{"formula": "orthorhombic AlSc3O6", "sg": "Pna2_1", "xc": "hybrid DFT (HSE06)", "formation energy from the elements [eV atom⁻¹]": -3.5}
{"formula": "monoclinic SiH3", "sg": "P2_1/c", "xc": "r²SCAN+D3", "lattice energy (E_latt) [kJ mol⁻¹]": 34.1}
{"formula": "Rb3Au3Bi2", "sg": "R-3m", "xc": "r²SCAN+rVV10", "atomic volume [A^3/atom]": 33}
{"formula": "monoclinic BiSiS3", "sg": "P2_1/c", "xc": "r²SCAN+rVV10", "atomic volume [A^3/atom]": 23}